{"formula": "ordered BaZr0.5Ti0.5O3", "sg": "Pmm2, orthorhombic", "case": "-0.5% biaxial strain parallel to (010)", "xc": "GGA-PBE", "mean atomic volume [Å3/atom]": 14.2}
{"formula": "ZrSi3C2Ge2", "sg": "P3m1, trigonal", "xc": "LDA", "mean atomic volume [Å3/atom]": 16.7}
{"formula": "ordered Al0.5Ga1.5O3", "sg": "Cm, monoclinic", "xc": "SevenNet-l3i5 (machine-learned potential)", "mean atomic volume [Å3/atom]": 10.6}
{"formula": "Sr2CdTeO6", "sg": "C2/m", "xc": "GGA-PBEsol", "mean atomic volume [Å3/atom]": 13.6}